Computed values

polar orthorhombic hafnium dioxide in Pca2₁, (100)-oriented surface, 7.8-Å-thick slab; PBEsol; E_surf: 1.5 J/m2